Q: What does DD-PBE0 on HSE06 geometries give for a nearest-neighbor Li_i–Al_Si pair in α-quartz SiO2 (space group P3221) (charge -1, spin 1/2, about C1 symmetry, nucleus: O with 2 Si at 1.60 to 1.67 Å, 1.67 Å from the atom with the most spin) (remark: this charge is never the stable one)?
A: The isotropic hyperfine parameter a for ¹⁷O is -100 MHz, the ¹⁷O anisotropic HFCC A_aniso (A∥ = A_iso + 2A_aniso) is -15.0 MHz, the ¹⁷O quadrupolar coupling constant CQ is -5.03 MHz and the net spin within the atom's Voronoi cell is 0.113 electrons.